{"formula": "aqueous-phase process SiF(NHSiH3)3 + H3PO4 → SiH3(NH2) + SiF(NHSiH3)2(OP(O)(OH)2)", "case": "1 M undissociated species in pure water, implicit solvent only", "xc": "r2SCAN-D4/SMD//B3LYP-D4", "remark": "checked against only a few measurements", "Gibbs energy of reaction at 25 °C [kJ/mol]": -29.8}
{"formula": "free pair of neutral sodium and cobalt atoms", "case": "lowest electronic state found, interaction energy divided by the bare nuclear Coulomb repulsion", "xc": "scalar-relativistic r2SCAN", "remark": "not checked against measurements; r2SCAN's free Co atom has a configuration that isn't the lowest in CCSD(T)", "screening function (0.8 Å apart)": 0.0235, "screening function (0.9 Å apart)": 0.0165, "screening function (1 Å apart)": 0.0113, "screening function (1.1 Å apart)": 0.00766, "screening function (1.2 Å apart)": 0.00529, "screening function (1.3 Å apart)": 0.00361}
{"formula": "NiP", "sg": "Pbca", "case": "r2SCAN structure, axes a < c < b", "xc": "PBEsol + Boltzmann transport with a constant mean free path", "remark": "not checked against measurements", "transverse orbital magnetoresistance Δρ/ρ (averaged over three axes, with field times mean free path at 100 T nm) [%]": 1.8, "transverse orbital magnetoresistance Δρ/ρ (averaged over three axes, with field times mean free path at 1000 T nm) [%]": 68, "longitudinal orbital magnetoresistance Δρ/ρ (averaged over three axes, with field times mean free path at 100 T nm) [%]": 0.57, "longitudinal orbital magnetoresistance Δρ/ρ (averaged over three axes, with field times mean free path at 1000 T nm) [%]": 12}
{"formula": "single NbOCl2 sheet adopting the NbOI2 crystal structure", "case": "at +2% strain along the metal-oxygen chain axis with the other axis held, relaxed from a polar start", "xc": "HSE06 on r2SCAN+rVV10 geometries", "remark": "not checked against measurements", "calculated band gap [eV]": 2.05}
{"formula": "a free-standing (-101) film of 5 cation layers cut from monoclinic (P21/c) ZrO2", "case": "bare", "xc": "r2SCAN+rVV10", "remark": "not checked against measurements; the k-mesh can miss a band edge", "ionisation energy (mean of both faces) [eV]": 6.67, "electron affinity (mean of both faces) [eV]": 2.45, "calculated band gap (counting any surface states) [eV]": 4.23}
{"formula": "one Rh atom on free-standing graphene with a divacancy whose 4 rim atoms are replaced by N and O in turn", "xc": "RPBE on r2SCAN+rVV10 geometries", "remark": "not checked against measurements; a trap on the path costs more to leave; leaving the opening costs more; this method shows no barrier at that structure", "barrier to pass through the sheet from where it lands [eV]": -0.06}
{"formula": "gas-phase addition of HCl to WOCl4 to form W(OH)Cl5", "xc": "transition-state theory with Eckart tunneling on PBE0-D3(BJ)//ωB97X-D3(BJ)", "remark": "not checked against measurements; may be far slower at low pressure", "log10 of the rate constant in cm³ molecule⁻¹ s⁻¹ (100 °C, high-pressure limit)": -23.8, "log10 of the rate constant in cm³ molecule⁻¹ s⁻¹ (200 °C, high-pressure limit)": -21.7, "log10 of the rate constant in cm³ molecule⁻¹ s⁻¹ (300 °C, high-pressure limit)": -20.2, "log10 of the rate constant in cm³ molecule⁻¹ s⁻¹ (400 °C, high-pressure limit)": -19.1}
{"formula": "4H-SiC", "sg": "P63mc", "case": "Er on Si's site, 4H polytype, quasi-cubic (k) Si site, charge -1, no free-carrier scattering, 1e20 defects/cm³", "xc": "r2SCAN + T-matrix and Boltzmann transport", "remark": "this method missed its lab check on dopants that give free carriers; the defect's scattering is probably a little low", "lattice thermal conductivity at 300 K (perpendicular to c) [W/(m K)]": 139, "lattice thermal conductivity at 300 K (along c) [W/(m K)]": 120}
{"formula": "CN adlayer on Si-terminated Mo5Si3(110)", "case": "in-plane cell area 1.01 nm²", "xc": "RPBE//rev-vdW-DF2", "remark": "not checked against measurements; the surface itself rearranges; at best metastable in rev-vdW-DF2; lies above a mixture of thinner and denser layers in rev-vdW-DF2", "mean formation energy per adsorbate (11.9 per nm², against CH4(g), NH3(g) and H2(g)) [eV]": 3.54}
{"formula": "Si-I", "case": "S at a substitutional site (S_Si), charge +1, spin 1/2, about C3v symmetry, nucleus: Si with 4 Si at 2.35 to 2.37 Å, 3.76 Å from the atom with the most spin, mean of 6 alike", "xc": "DD-PBE0 on HSE06 geometries", "remark": "the isotropic part lacks core polarization", "isotropic ²⁹Si hyperfine coupling a [MHz]": -9.22, "axial ²⁹Si hyperfine coupling b (A∥ = a + 2b) [MHz]": -0.57}
{"formula": "Ir(C2H4)2Cp adsorbed on Al/Ir-terminated IrAl(110)", "xc": "RPBE//rev-vdW-DF2", "remark": "the same calculation in rev-vdW-DF2 missed its lab check", "formation energy (against Ir(C2H4)2Cp(g)) [eV]": 0.39, "formation energy (against Ir(s), CH4(g) and H2(g)) [eV]": 12.08}
{"formula": "InGaZnO4 in the amorphous state", "case": "O atom (bonded to 1 Ga and 2 Zn; 3.19 Å from the defect) at an O vacancy holding one H (charge +1; as H on metal; the missing O was bonded to 1 In, 1 Ga and 1 Zn; nearest metals Ga at 2.0 Å, Zn at 2.0 Å, In at 2.5 Å, Zn at 3.2 Å and In at 3.4 Å)", "xc": "HSE06 on r2SCAN geometries", "remark": "such values missed their lab check; a learned potential made the glass", "quadrupole coupling C_Q of ¹⁷O [MHz]": 5.62}
{"formula": "gaseous SiMe(OMe)2", "case": "name: dimethoxo(methyl)silicon", "xc": "ωB97M-V//ωB97X-D3(BJ)", "remark": "not checked against measurements", "vertical ionization energy [eV]": 7.27, "adiabatic ionization energy [eV]": 5.80, "vertical electron affinity [eV]": 0.50, "adiabatic electron affinity [eV]": 1.24, "anion vertical detachment energy [eV]": 1.94}
{"formula": "gas-phase reaction Sr(NMe2)2 → SrH(NMe2) + MeN=CH2", "xc": "ωB97M(2)//PBE0-D3(BJ)", "remark": "not checked against measurements; the saddle lies below the separated products", "activation enthalpy at 298 K (one step) [kJ/mol]": 93.9}
{"formula": "shorted MIM capacitor with a wurtzite AlN(0001) dielectric and Mo(110) electrodes", "case": "8 cation layers, mismatch taken up by straining the bcc Mo, abrupt interfaces, no domain walls", "xc": "r2SCAN+rVV10", "remark": "not checked against measurements", "out-of-plane polarization in the film's middle as a share of the bulk's [%]": 101}
{"formula": "amorphous In-Ga-Zn-O (In:Ga:Zn = 1:3:6)", "case": "O atom (neighbours Ga at 1.89 Å (which has 4 O), Ga at 1.91 Å (4 O), Zn at 2.06 Å (5 O), Zn at 2.11 Å (4 O)), quenched, defect-free, sample ID 1, 1 eV broadening applied, energy calibrant: measured ZnO peak", "xc": "r2SCAN with half a core hole", "remark": "not checked against measurements; a learned potential made the glass", "peak cross-section of the O K-edge absorption (the only peak) [Mb]": 1.55}